DFT results

Task: estimate the r²SCAN on r²SCAN+rVV10 geometries result for reacted SiCl4 (split into Cl3Si (on O) and Cl (on Si)) on SiO2 (amorphous, Si-CH3 coverage 4.1 nm⁻²) (surface concentration Γ = 0.69 nm⁻²) (remark: one small patch, and a learned potential made the glass; other products may be lower).
Answer: change in the vacuum energy level from the adsorbate-free to the adsorbate-covered surface 0.18 eV

Task: estimate the r²SCAN on r²SCAN+rVV10 geometries result for reacted SiH2 (turned into FH2Si (with F from the slab, on Al)) on fluorinated α-Al2O3(0001), with 15.3 bridging F per nm² (coverage 0.73 per nm²) (remark: other products may be lower).
Answer: change in the vacuum energy level from the adsorbate-free to the adsorbate-covered surface 0.23 eV